| crystal | space group | case | functional | result |
|---|---|---|---|---|
| beryllium manganese oxide (BeMn3O4) | No. 121 | - | r²SCAN+U | energy gain of the FM state over the most stable alternative spin configuration -189 meV per magnetic atom |
| Cu2 Mg1 Si1 Te4 | No. 121 | (103)-oriented surface | r²SCAN | surface energy σ 0.42 J/m² |
| Fe7Al8 intermetallic | No. 123 | - | PBEsol | volume 12.2 Å3/atom |
| NbV4Ga3 intermetallic | No. 65 | - | r²SCAN | volume 14.6 Å3/atom |
| Cu3 Fe1 La1 O12 Tc3 | No. 148 | - | r²SCAN+U | computed electronic band gap 0.56 eV |
| gamma-germanium nitride | No. 227 | - | DD-r²SCANH with spin-orbit coupling | difference between the lowest direct and fundamental band gaps (E_dir − E_g) in DD-r2SCANH 0.05 eV |
| lithium calcium manganese phosphide (LiCa2Mn2P3) | No. 63 | - | r²SCAN | formation enthalpy -1.00 eV/atom |
| V3Mn4Ga intermetallic | No. 229 | (310)-oriented surface | PBEsol | surface energy σ 3.19 J/m² |
| sulfur monoxide | No. 2 | - | r²SCAN+rVV10 | formation enthalpy -0.79 eV/atom |
| ZrO(C2O4) | R-3m | - | r²SCAN+rVV10 | computed electronic band gap 2.53 eV |
| lithium vanadium oxide (LiV2O4) | No. 74 | - | r²SCAN+U | shear modulus μ 65 GPa; Young's modulus E 167 GPa |
| magnesium manganese molybdenum oxide (MgMn2MoO6) | No. 2 | - | r²SCAN+U | formation enthalpy -2.19 eV/atom |
| TlGaO3 | R-3 | - | HSE06 | computed E_g^dir 1.77 eV |
| Ge2 Nb1 O6 | No. 12 | - | r²SCAN | formation energy ΔE_cp relative to the most competing phases 47 meV atom⁻¹ |
| nickel vanadium oxide (Ni3VO5) | No. 11 | - | r²SCAN+U | volume 10.0 Å3/atom |
| Fe1 Ga2 Mo1 Ru3 Sc1 | No. 67 | (001)-oriented surface | PBEsol | surface energy σ 2.18 J/m² |